First-principles data

cation-deficient wurtzite Al₀.₇₅Sc₀.₂₅N with 2.08% of cation sites vacant to compensate Zr on 6.25% of cation sites, (0001) epitaxial film, biaxial strain of -3%, alloy modelled by one Al₃₂Sc₁₂Zr₃N₄₈ SQS, spatially uniform P reversal passing through hexagonal BN-like layers
functional: DFT-r2SCAN
remark: not checked against measurements
transition-state energy for polarization switching, relative to the initial polar state: 395.7 meV per formula unit
energy of the switched state referenced to the as-built state, dopants staying on the same sites: 8.9 meV per formula unit
c-axis spontaneous polarization, half the polarization change on switching: 121.2 μC cm⁻²

bond-breaking step CH₃C(C)NC(CH₂)NC(CH₂)CH₂* → CH₃C(C)NCCH₂* + CH₂C(CH₂)N* on η2-CuAl(001) (b < c < a) terminated in Al/Cu
functional: r2SCAN+rVV10//rev-vdW-DF2
remark: the same calculation in rev-vdW-DF2 missed its lab check
forward activation barrier from the adsorbed reactant: 1.36 eV

amorphous Ga-Zn mixed oxide with a molar Ga-to-Zn ratio of 2:1, O atom (bonded to 3 Ga; 3.07 Å from the defect) at interstitial H (charge +1; as a hydroxyl; nearest metals Ga at 2.4 Å, Ga at 2.4 Å, Ga at 2.6 Å, Ga at 2.9 Å and Ga at 2.9 Å)
functional: LAK on r2SCAN geometries
remark: such values missed their lab check; a learned potential made the glass; includes a lasting rearrangement of the glass
¹⁷O QCC (C_Q): 5.32 MHz

elementary step CH₃OH* + F* ⟶ CH₃O* + HF* on F-precovered Rh(111) at 9.9 F per nm², simulation cell of 1.01 nm² in the surface plane
functional: r2SCAN+rVV10//rev-vdW-DF2
remark: the same calculation in rev-vdW-DF2 missed its lab check on clean surfaces' barriers; an adsorbed state may be short-lived; the slab's lower magnetic state isn't used
activation energy of the reverse reaction from the separately adsorbed products: 1.39 eV

gaseous GeF(OH)3, name: fluorotrihydroxygermane
functional: binary-encounter-Bethe (BEB) theory on G0W0 levels//ωB97X-D3(BJ)
remark: this method missed its lab check
maximum total electron-impact ionization cross section: 9.58 Å²

gaseous Ru(NH2)(hfac)(CO)2, name: amidodicarbonyl(hexafluoroacetylacetonato)ruthenium
functional: ωB97X-D3(BJ)
q_Hirshfeld(Ru): 0.45 e
stockholder (Hirshfeld) charge on the amido ligand: -0.13 e
hfac ligand Hirshfeld charge: -0.32 e
lowest sum of C and O Hirshfeld charges within one carbonyl ligand: -0.01 e
max. signed Hirshfeld charge on one CO ligand: 0.02 e

amorphous Si₂N₂O with surface densities of 1.7 NH₂, 3.4 OH and 3.4 NH per nm², O atom (bonded to N of the surface; accepting an H bond from O) of reacted O3 (split into O2 (on Si) and H2NO (with NH2 from the slab, with no bond to the surface)), surface coverage 0.85 nm⁻²
functional: PBEsol ΔSCF on r2SCAN+rVV10 geometries
remark: not checked against measurements; one small patch, and a learned potential made the glass; the surface is metastable, as it has a lower form; other products may be lower; less sure, as electrons probably drifted into a level that the hole pulls down
ΔBE(O 1s) vs. O bonded to O in O₃(g): -3.38 eV

bare Cu(111), P atom (bonded to 4 O) of intact adsorbed PO(OMe)3, coverage 1.14 per nm²
functional: PBEsol ΔSCF on r2SCAN+rVV10 geometries
remark: its lab check passed, but had no case like this; the hole is probably overscreened in this small cell
binding energy of the P 2p3/2 photoemission line (zero at the Fermi level, calibrated using one measured line): 134.40 eV